formula  symmetry  functional  result
CaLaNiO4  I4mm  r²SCAN+U  plasma frequency 2.09 eV; RMS Fermi velocity 4.08 ×10⁵ m/s; bulk resistivity × electron mean free path 48.1 ×10⁻¹⁶ Ω m²; minimum plasma energy ħω_p 0.74 eV; ħω_p (max) 2.50 eV; ρλ product along the best axis 33.7 ×10⁻¹⁶ Ω m²
LuCoSn  Pnma  DFT (r2SCAN)  K0 81 GPa
Sr2PtAl  R3m  r²SCAN+rVV10  K0 28 GPa
LiTlInF6  P312  DFT (r2SCAN)  modulus of the Tl atomic spin moment with SO coupling 0.23 Bohr magnetons